* Cd3Zn2Te5 (Cm, no. 8): vdW-DF-cx (remark: doubtful: it includes the strain energy of another functional's geometry) E_f -0.30 eV atom⁻¹
* RbCuC2 (P4/mmm): LDA (remark: doubtful: it includes the strain energy of another functional's geometry) E_f 0.45 eV atom⁻¹
* SrNiZnSi (R3m, no. 160): r2SCAN E_f -0.40 eV atom⁻¹
* Pt6Cu2Zn (Fmmm, no. 69): HSE06 E_f -0.27 eV atom⁻¹
* PbCd2HgSe4 (Aem2, no. 39): r2SCAN E_f -0.52 eV atom⁻¹
* Fe4Pt3Ni (C2/m, no. 12): r2SCAN E_f -0.29 eV atom⁻¹
* RbKS (Pnma, no. 62): MS-PBEl E_f -1.06 eV atom⁻¹
* Ag2Fe2TiSe6 (P-31m, no. 162): r2SCAN (remark: doubtful: it includes the strain energy of another functional's geometry) E_f -0.32 eV atom⁻¹
* WRuCu (I4mm, no. 107): r2SCAN E_f 0.19 eV atom⁻¹
* La6Bi3PSe2 (C2/m, no. 12): r2SCAN E_f -1.70 eV atom⁻¹
* CsZnAs3O6 (R3, no. 146): r2SCAN E_f -1.45 eV atom⁻¹
* Ge13C3 (R3m, no. 160): r2SCAN E_f 0.44 eV atom⁻¹
* CaNi2Al (P4/mmm, no. 123): RPA@r2SCAN E_f -0.19 eV atom⁻¹
* RbNaZnSe2 (C2/c, no. 15): mBEEF (remark: doubtful: it includes the strain energy of another functional's geometry) E_f -1.10 eV atom⁻¹
* Mo3Ga2 (P4/mbm, no. 127): r2SCAN E_f 0.04 eV atom⁻¹
* Ba2AgB2O6 (C2/m, no. 12): MACE-MPA-0 (machine-learned potential) E_f -2.41 eV atom⁻¹
* TiIrCoRu (F-43m, no. 216): RPA@PBEsol (remark: doubtful: it includes the strain energy of another functional's geometry) E_f -0.06 eV atom⁻¹
* InGaZnO4 (R3m, no. 160): LDA (remark: doubtful: it includes the strain energy of another functional's geometry) E_f -1.89 eV atom⁻¹
* Sc4In3Se (Cmmm): PET-OMAD-S (machine-learned potential) E_f -0.57 eV atom⁻¹
* Ta3Ru3Ga2 (R3m, no. 160): LDA (remark: doubtful: it includes the strain energy of another functional's geometry) E_f -0.29 eV atom⁻¹
* VNb2WSe8 (Pmm2, no. 25): OFR2 (remark: doubtful: it includes the strain energy of another functional's geometry) E_f -0.82 eV atom⁻¹
* CaO2 (Fm-3m, no. 225): r2SCAN (remark: doubtful: a missing or small moment may come from starting with too little spin, or none) E_f -1.29 eV atom⁻¹; vs experimental value: CaO2 (tetragonal, I4/mmm): formation enthalpy -156.4 kcal/mol (298 K)
* TiMoReTe6 (P3m1): LDA (remark: doubtful: it includes the strain energy of another functional's geometry) E_f -0.22 eV atom⁻¹
* wurtzite HgTe: WC E_f -0.15 eV atom⁻¹; vs experimental value: HgTe (F-43m): formation enthalpy -7.6 kcal/mol (298 K)
* Ag3CuSe2 (R-3m, no. 166): vdW-DF3-opt1 (remark: doubtful: it includes the strain energy of another functional's geometry) E_f 0.15 eV atom⁻¹
* Y3AgCd2 (P-3m1): MACE-MPA-0 (machine-learned potential) E_f -0.35 eV atom⁻¹
* Cu3In (Pmmn, no. 59): PBEsol E_f 0.00 eV atom⁻¹
* ScMnPt4 (F-43m): r2SCAN E_f -0.74 eV atom⁻¹
* Hf3SnSe8 (R-3m): HSE06+D3(BJ) (remark: doubtful: it includes the strain energy of another functional's geometry) E_f -1.20 eV atom⁻¹
* Be4CdSnS6 (P2/m, no. 10): PET-OMat-S (machine-learned potential) (remark: doubtful: it relaxed to a cell whose proportions differ from the given one's by over 8%) E_f -0.43 eV atom⁻¹
* Sr2TeCl2 (P-3m1, no. 164): r2SCAN+D3(BJ) E_f -2.56 eV atom⁻¹
* Li4CoSn2S7 (C2): mBEEF (remark: doubtful: it includes the strain energy of another functional's geometry) E_f -0.97 eV atom⁻¹